At the ωB97X-D3(BJ) level, the product complex of the gas-phase ligand exchange SnH(CH3)3 + AlH3 → SnH2(CH3)2 + AlH2(CH3) (singlet) shows an entropy relative to the separated reactants at 298 K and 1 bar of -117.3 J/(mol K), a r_Sn–Al (extra reactant–reactant bond) of 3.08 Å, a Sn-Al MBO (additional reactant–reactant bond) of 0.20 and a net Hirshfeld charge on the first reactant moiety of 0.07 e.
At the HSE06//r2SCAN+rVV10 level, fluorinated monoclinic ZrO2(001), with 7.5 bridging F per nm², after replacing 2.8 O per nm² by 2 F each (1.07 nm² cell) (remark: a rebuilt layer, which a real surface needn't reach) shows an E_HOMO of the slab's top half (vs. vacuum level) of -10.07 eV and a lowest unoccupied state in the upper half of the slab, referenced to the vacuum level of -4.43 eV.
According to r2SCAN+rVV10, the reaction N-SiMe(NMe2)2* + NH3 → N-SiMe(NH2)(NMe2)* + HNMe2 (co-reactant's ligand exchange; following N-H* + SiMe(NMe2)3 → N-SiMe(NMe2)2* + HNMe2; the grafted Si is bonded to one NH of the surface) on β-Si3N4(0001) with respective NH2 and NH surface densities of 6.0 and 6.0 nm⁻² (1.50 nm² cell) has a slab HOMO energy vs. vacuum before reaction of -4.43 eV, a position of the initial slab's lowest empty electronic state relative to E_vac of -0.63 eV and a transition-state shift in the cell's outward dipole with respect to the surface before the reaction step of 0.02 e Å.
According to HISS, interstitial H near the interface of pseudomorphic In0.5Ga0.5P on GaAs(001) (4.2 Å into the GaAs from interface 1, bonded to 1 As + 1 Ga at charge +1, bonded to 1 Ga at charge -1) (remark: one site in one model; a metastable level in HSE06; the same calculation in HSE06 missed its lab check) has a trap energy ET − EV for the +1/0 transition, with respect to the GaAs valence band of 1.41 eV and a trap energy ET − EV for the 0/-1 transition, with respect to the GaAs valence band of 0.67 eV.
At the TASK level, oxygen interstitial close to the amorphous HfO2/amorphous InGaZnO4 interface (1.1 Å into the amorphous InGaZnO4 from interface 1, bonded to 1 Hf + 1 O + 1 Zn at charge +2, bonded to 2 In + 1 Zn at charge -2) (remark: one site in one model; the glass itself may hold the carrier; includes a wider rearrangement of the stack; the defect moves or rebonds away from this site; not converged with the cell's size; the same calculation in HSE06 missed its lab check) shows a thermodynamic charge-state transition energy (+2/-1) measured from the valence band top of amorphous InGaZnO4 of 0.28 eV and a thermodynamic charge-state transition energy (-1/-2) measured from the valence band top of amorphous InGaZnO4 of 0.72 eV.
At the HSE06 (relaxed in HSE06) level, amorphous indium zinc oxide (5:1 In:Zn) with one O replaced by Cl (at an O site originally bonded to In at 2.04 Å, In at 2.07 Å, In at 2.11 Å, Fermi level at the conduction band minimum, against ½Cl2 and ½O2) (remark: a learned potential made the glass; not checked against measurements; one site in one model; it settled at another place or with other bonds) shows a formation energy at charge +1 of 0.28 eV.
At the rev-vdW-DF2 level, the band of the bend of OH bonded to Si (mixed with the motion of the slab's own bonds; the lower in wavenumber of 2 such; one mode per cell) at the reacting site before the step O-H* + SiPh(OMe)3 → O-SiPh(OMe)2* + MeOH on SiO2 (amorphous, surface OH: 4.1 nm⁻²) (1.5 nm² cell) (remark: not checked against measurements; one small patch, and a learned potential made the glass; less sure, as it couples to atoms that were held) shows a surface-normal component of the infrared intensity per cell of 20 km/mol.
According to rev-vdW-DF2, an ordered monolayer of the alcohol C8H18O (R-OH → RO* + ½ H2, R = octyl) on bare Au(111) (4.58 molecules per nm², 1 per cell) (remark: without the herringbone reconstruction) has a number of gauche torsions along the tails, Ng of 0 per cell, a number of adsorbate–surface bonds averaged over the molecules of 2 per molecule and a mean O_ads–Au_surf bond length of 2.28 Å.
According to HSE06 on r2SCAN geometries, indium(III) arsenide (InAs) (space group F-43m) (under a constant hydrostatic pressure of 4 GPa, in tension along [100], other stresses relaxed, stress and strain counted from the hydrostatic state) (remark: past the first instability in r2SCAN; on a coarse k-mesh that may miss the band edges) has an Eg at σ_max(r2SCAN) of 0.00 eV.
At the r2SCAN+rVV10//rev-vdW-DF2 level, AlH(hfac) adsorbed on Al/Cu-terminated η2-CuAl(001) (axes b < c < a) (hfac: hexafluoroacetylacetonate) (remark: the same calculation in rev-vdW-DF2 missed its lab check; some starts fell apart, so it may be short-lived) shows a formation energy relative to Al(s), H2O(g), CH4(g), HF(g) and H2(g) of 6.20 eV.
According to LAK with a full core hole on r2SCAN geometries, an O atom (neighbours Ga at 1.84 Å (which has 4 O), In at 2.02 Å (4 O), In at 2.32 Å (6 O)) in amorphous In-Ga-Zn oxide (In:Ga:Zn = 1:2:1) (defect-free, quenched sample 6, 1 eV broadening, energy scale calibrated to ZnO's measured peak) (remark: not checked against measurements; a learned potential made the glass) has an absolute height of the 1st of 4 peaks in the oxygen K-edge absorption spectrum of 1.21 Mb, an O K-edge absorption cross section at the 2nd of 4 peaks of 0.66 Mb, a photoabsorption cross-section σ at the 3rd of 4 O K-edge peaks of 0.71 Mb and an O K-edge XAS intensity at the top of peak 4 of 4 (as a cross section) of 0.55 Mb.
According to r2SCAN+rVV10, the etch reaction SnF4(s) + 2 C2H6(g) → SnF2(C2H5)2(g) + 2 HF(g) of SnF4 (bulk) (space group I4/mmm) has an overall ΔE per removed atom of 3.21 eV.
At the r2SCAN ΔSCF on r2SCAN+rVV10 geometries level, a Cl atom (in Cl5Si2; bonded to Si; one of 5 alike) of the adsorbed product of the step O-H* + Si2Cl6 → O-Si(SiCl3)Cl2* + HCl (SiCl3 = trichlorosilyl) on hydroxylated rutile SnO2(110), 4.7 OH_t and 4.7 OH_b per nm² (coverage 0.78 per nm²) (remark: its lab check passed, but had no case like this; the product may have lower forms) shows an EB(Cl 2p3/2) (adsorbate-free surface E_vac = 0, calibrated to one experimental line) of 205.26 eV.
According to DFT-PBEsol, Hf0.5Zr0.5O2 in the tetragonal P42/nmc phase with 3.12% anion-site N substitution and compensating vacancies on 1.56% of the O sites (clamped to the polar phase's (111) plane at +2% biaxial strain, in its own lowest orientation, one quasi-random Hf16Zr16O61N2 cell) (remark: the same calculation in r2SCAN+rVV10 missed its lab check; the tetragonal cell is distorted, and is tetragonal only on average; linear only in small fields) has a mean static dielectric constant at fixed strain of 31.6, a clamped out-of-plane static dielectric constant, with the fourfold axis tilted about 55° from the normal of 27.0, a lowest eigenvalue of the clamped static dielectric tensor of 21.6, an intermediate principal static dielectric constant (strain-clamped) of 32.2 and a largest principal static dielectric constant at fixed strain of 41.0.
At the r2SCAN on HSE06 geometries level, a F atom occupying an O lattice site neighboring a P atom occupying a Si lattice site in zircon (ZrSiO4) (charge +1, spin 1/2, about Cs symmetry, nucleus: O with 1 Si at 1.65 Å and 2 Zr at 2.18 to 2.25 Å, 2.57 Å from the atom with the most spin) (remark: this charge is never the stable one; in a test radical the isotropic part was over 25% off the all-electron value) shows a ¹⁷O Fermi contact term of -38.7 MHz and an anisotropic ¹⁷O hyperfine coupling constant b (A∥ = a + 2b) of -10.1 MHz.
According to HSE06 on r2SCAN geometries, an O atom (bonded to 1 Ga and 2 Zn; 2.72 Å from the defect) at interstitial H (charge -1; as H on metal; nearest metals Zn at 1.6 Å, Zn at 1.8 Å, Ga at 2.5 Å, Zn at 3.1 Å and Zn at 3.3 Å) in amorphous multicomponent oxide with In, Ga and Zn cations in a mole ratio of 1:3:6 (remark: such values missed their lab check; a learned potential made the glass; usually not the lowest form at this charge) has a nuclear quadrupole coupling constant C_Q of ¹⁷O of 5.47 MHz.
At the optB86b-vdW on r2SCAN geometries level, a Fe atom occupying an Al lattice site in Ru2Al3 (space group I4/mmm) (the lowest of the inequivalent sites, rich limits set by the pure elements or spontaneous vacancies, ignoring other compounds) (remark: not checked against measurements) shows a dissolution energy of Fe from bulk Fe (Ru-rich) of 0.44 eV and a dissolution energy of Fe from bulk Fe (Al-rich) of 1.55 eV.
According to DFT-PBEsol, diffusion of P along the Ru(0001)–TiN(111) coincidence boundary, TiN being N-terminated (matched at 16:13 surface cells, rotated by 13.9°, TiN strained by 0.3% and 0.3%) (remark: the same calculation in r2SCAN missed its lab check; an idealized interface) has a relative energy of substitutional P, referenced to the most stable P state there of 0.00 eV, an energy of the P_Ru–V_Ru pair relative to the most stable P state there of 1.11 eV and a relative energy of the P interstitial or interstitialcy, referenced to the most stable P state there of 1.41 eV.
According to PBE0-D3(BJ) on r2SCAN+rVV10 geometries, the reaction W-O + NH3 → W-NH2 + H-O of one molecule with one W-O bond in vitreous WO3 (at one 1.83 Å bond picked for a low product, with the attacked W bonded to 6 O, and the leaving O to 2 W at an angle of 112° to the bond) (remark: a learned potential made the glass; its cells are open ones, with large voids; the attacked bond doesn't fully break) has a computed transition-state band gap at Γ of 3.76 eV and a computed zone-center band gap of the reacted supercell of 3.74 eV.
At the r2SCAN+rVV10 level, initially bare NiSi(010), in the setting Pnma, whose b is the shortest axis, after adsorbing 10.6 N per nm² (1.13 nm² cell) (remark: a rebuilt layer, which a real surface needn't reach; the starting surface has a lower form) shows a mean Bader charge before modification of surface Ni bonded to 1 N of the added atoms of -0.44 e, a final-state mean Bader charge of surface nickel bonded to 1 added N of -0.31 e, a pre-modification average Ni–Si back-bond distance (bonds that remain unbroken) at surface Ni sites that bind 1 added N of 2.342 Å and a mean interatomic distance along intact Ni–Si back bonds in the modified surface, for surface Ni binding 1 added N of 2.348 Å.
According to harmonic transition-state theory on optB88-vdW//rev-vdW-DF2, the reaction SiHCl3* → SiHCl2* + Cl* on Si-terminated PtSi(011) (axes b < a < c) precovered with 3.8 PF3 per nm² (1.58 nm² cell) (remark: the same calculation in rev-vdW-DF2 missed its lab check on clean surfaces' barriers; the layer has a lower arrangement that the search missed; the barrier may be too high, as the path starts above the reactants' lowest state; the layer rearranges into a higher form than its reference, and a lower one may exist; the saddle is mainly another motion than the bond's breaking; may be too fast, as any rise to the separated fragments isn't counted) has a log10(k1/s⁻¹), forward step, T = 200 °C of 3.4, a log10(k1/s⁻¹), forward step, T = 300 °C of 4.9, a log10(k1/s⁻¹), forward step, T = 400 °C of 6.0 and a common logarithm of the reaction probability per surface collision from the gas phase at 300 °C, layer blocking not included of -5.7.
At the r2SCAN+rVV10 level, 4H-SiC(000-1) with one H on each top C atom, after adsorbing 8.1 H per nm² (0.98 nm² cell) (remark: a rebuilt layer, which a real surface needn't reach; from a provisional projection; on the hexagonally stacked one of this polytype's two terraces) shows an initial mean ICOHP of intact C–Si backbonds, surface C later bonded to 1 added H of -7.23 eV and an avg. ICOHP (C–Si back bonds, intact), after modification, surface C bound to 1 added H of -7.35 eV.
According to HSE06-D3(BJ)//r2SCAN+rVV10, the reaction CH3(g) + H* → CH4(g) (abstraction by a radical) at a surface N adatom on H-covered 2×2 InN(0001) with adsorbed N adatoms (1.30 nm² cell) (remark: not checked against measurements; an electron probably moves on adsorption; the surface has already gained unpaired spins) has an adsorption energy before reaction (negative if bound) of -0.98 eV.
At the DFT (r2SCAN) level, an In atom (bonded to 5 O and 1 H; to 6 O without the defect; 2.09 Å from the defect) at an O vacancy with one H 3.3 Å away (charge -1; as H on metal; the missing O was bonded to 1 In and 2 Ga; the metals nearest to the vacant site are In at 1.5 Å, Ga at 1.7 Å, Ga at 2.7 Å, Ga at 3.5 Å and In at 3.7 Å) in amorphous InGaO_x (In/Ga = 1/1) (remark: not checked against measurements; a learned potential made the glass; metals trap two of the electrons, and in HSE06 such forms are almost never as stable as charge +1; without the cell's charged background, about 0.2 eV higher per unit of positive charge; with the core hole its sign may differ) shows an initial-state In 1s binding energy relative to the average for indium in the defect-free film of 0.24 eV and an In 1s binding energy shift in the initial-state approximation, relative to the same atom without the defect of -0.08 eV.
According to RPBE//rev-vdW-DF2, scission of surface-bound CH3CCHCCH2 into surface-bound CH2CCHC and CH3 on the Co/Si termination of CoSi2(110) has an activation barrier relative to the adsorbed reactant of 1.77 eV.
At the LAK on r2SCAN geometries level, the 108 O atoms in amorphous In-Ga oxide (In:Ga = 1:2) (defect-free, quenched sample 3) (remark: such values missed their lab check; a learned potential made the glass) shows a mean absolute ¹⁷O quadrupolar coupling constant C_Q over all sites of 4.04 MHz, a mean absolute ¹⁷O quadrupolar coupling constant C_Q over the 78 sites coordinated by 3 metal atoms of 4.68 MHz and a mean absolute ¹⁷O quadrupolar coupling constant C_Q over the 30 sites coordinated by 4 metal atoms of 2.38 MHz.
At the r2SCAN with a full core hole level, an O atom (neighbours Ga at 1.91 Å (which has 5 O), In at 2.07 Å (5 O), In at 2.12 Å (5 O); 2.42 Å from the defect) at an O vacancy (charge +2; the missing O was bonded to 3 In and 1 Zn; nearest metals In at 2.2 Å, In at 2.3 Å, In at 2.6 Å, Zn at 2.7 Å and Ga at 3.1 Å) in a-InGaZnO4 model prepared by cooling at 3 K/ps (1 eV broadening, energy scale calibrated to ZnO's measured peak) (remark: such values missed their lab check; a learned potential made the glass) shows a 5th peak energy in O K-XANES (of 5 peaks) of 547.1 eV.
According to r2SCAN+rVV10, the antipolar Pbca phase of Hf0.5Zr0.5O2 with Sc and P substituted on 9.38% and 9.38% of the cation sites, respectively (stress-free, one quasi-random Hf13Zr13Sc3P3O64 cell) (remark: not checked against measurements) has a smallest pseudocubic lattice constant of 4.976 Å, a middle pseudocubic lattice parameter of 5.083 Å and a largest pseudocubic lattice parameter of 5.233 Å.
At the PBEsol on rescaled r2SCAN geometries level, one B atom captured by the N monovacancy in divanadium nitride (V2N) (space group P-31m) (the lowest of the inequivalent N sites, B next to 6 V, including the vacancy's formation, B taken from B2H6 with release of H2, removed N referred to the pure element) (remark: not checked against measurements) shows a heat of solution without zero-point correction of 2.56 eV and an energy of solution corrected for zero-point vibrations using r2SCAN frequencies of 2.26 eV.
At the optB88-vdW//rev-vdW-DF2 level, the reaction SiCl2CH3* → SiClCH3* + Cl* on Si/Ti-terminated Ti5Si3(0001) (remark: the same calculation in rev-vdW-DF2 missed its lab check; the program warned about an electronic state; no saddle was found on the path) shows a proposed-path barrier height above the adsorbed initial state of 0.56 eV.
At the HISS level, an Si₂=O• centre in place of the Si₂=N• dangling bond near the interface of Si3N4 on the polar faces of GaN (2.5 Å into the amorphous Si3N4 from interface 2, the N face, (000-1), of GaN against Si3N4) (remark: one site in one model; one charge is only metastable; its depth differs with its charge; the same calculation in HSE06 missed its lab check) shows a trap energy ET − EV for the 0/-1 transition, with respect to the GaN valence band of 4.31 eV and a trap energy ET − EV for the 0/-2 transition, with respect to the GaN valence band of 4.20 eV.
At the hybrid DFT (HSE06) level, a F atom occupying a N lattice site neighboring a Mg atom occupying a Ga lattice site in gallium(III) nitride (GaN) (in its lowest form at each charge) (remark: a charge isn't stable at this strain; not checked against measurements) shows a change in defect formation energy at +2% biaxial strain in the (001) plane for charge state -1, with the Fermi level at the VBM of -294 meV.